With DFT-r2SCAN, we obtain for SnLu2N (No. 166) a calculated electronic band gap of 0.00 eV.
With DFT-PBEsol, we obtain for SnGeSi4 (No. 156) an elastic Debye temperature θD of 402.2 K.
Calculations on Zn5SSe3Te (No. 160) with PET-MAD-S 1.6 (machine-learned potential) (remark: without LO-TO splitting) yield an ω_max(Γ) of 315 cm-1.
Calculations on Ag4BaSb2 (No. 166) (in the SrAg4Sb2 lattice) with DFT-r2SCAN yield a density of states N(E) averaged over approximately EF ± 0.2 eV of 0.124 states/eV per atom.
With Hartree-Fock+SOC, we obtain for Sr2BaO3 (No. 71) a lowest zone-center optical phonon frequency (negative if imaginary) of 87.16 cm-1.
Calculations on InCu2Y2 (No. 71) (in the Y2Ir2In lattice) with DFT-r2SCAN yield a calculated electronic band gap of 0.00 eV.
With SevenNet-0 (machine-learned potential), we obtain for Pd2In5Sr (No. 71) an elastic Debye temperature θD of 134.8 K.
With SevenNet-l3i5 (machine-learned potential), we obtain for Cs5HBr2F2 (No. 12) a mean atomic volume of 39.5 Å³ per atom.
With DFT-HSE06, we obtain for WLuO4 (No. 13) (ε_biax = +2.4% in the (010) plane, all other strains zero) a density of states N(E) averaged over approximately EF ± 0.4 eV of 0.229 states/eV per atom, a strain energy of 16.97 meV atom⁻¹ and a ⟨σ∥⟩ (tension positive) of 8.975 GPa.
With DFT (LDA), we obtain for ZrSHCl (No. 160) a harmonic mean of the directional hole effective masses of 0.826 m0, a Voigt–Reuss–Hill shear modulus of 33.51 GPa, a VRH Young's modulus of 83.68 GPa, a C11 of 202.7 GPa and a C12 of 56.57 GPa.
Calculations on NbZrCSi (No. 164) with DFT-PBEsol yield a formation enthalpy of -0.75 eV atom⁻¹.
Calculations on AlPdTe4 (No. 12) (ε_biax = -0.8% in the (001) plane) with PET-OMAD-S (machine-learned potential) yield a strain energy of 1.138 meV atom⁻¹ and a ⟨σ∥⟩ (tension positive) of -0.898 GPa.